{"formula": "In7GaAs4Sb4", "sg": "Pm", "case": "Ge substituting for As (site 1 of 4), 1 in 8", "xc": "HSE06", "calculated energy separation between the highest filled and lowest empty states [eV]": 0.000}